According to DD-PBE0 on HSE06 geometries, a boron-on-nitrogen antisite defect in zincblende boron nitride (charge 0, spin 1, about Cs symmetry, nucleus: B with 3 N at 1.53 to 1.57 Å and 1 B at 1.66 Å, 1.66 Å from the atom with the most spin) (remark: the ground state is unsure) has an isotropic ¹¹B hyperfine coupling a of 28.3 MHz, an axial ¹¹B hyperfine coupling b (A∥ = a + 2b) of 8.47 MHz, a quadrupole coupling eQVzz/h of ¹¹B of -0.94 MHz and a net spin on the atom (in its Voronoi cell) of 0.145 electrons.